DFT results

According to r²SCAN+rVV10, the reaction HfCl3* → HfCl2* + Cl* (further dissociation; following HfCl4 → HfCl3* + Cl*; the grafted Hf is bonded to two O of the surface) on bare monoclinic HfO2(-111) (1.31 nm² cell) has a d(Cl–Hf) at the TS (bond formed) of 2.81 Å, a TS bond length of the Hf–Cl bond that is cleaved of 3.75 Å and a lower bound on ν‡ (imaginary mode, absolute value) of 65 cm⁻¹.